{"compound": "single Si adatom on the Hf(0001) surface", "method": "GGA-PBEsol", "distance to the nearest Hf atom (at the easiest hop's saddle) [Å]": 2.56, "height above the clean surface's outermost atom (at the easiest hop's saddle) [Å]": 1.73, "magnitude of its Hirshfeld spin moment (at the easiest hop's saddle) [μB]": 0.00}